[LDA] Ca2Mg3La (space group P4/mmm, no. 123), (110) facet, 11.0 Å thick film: N(E) within ~0.2 eV of EF = 1.153 states/eV per atom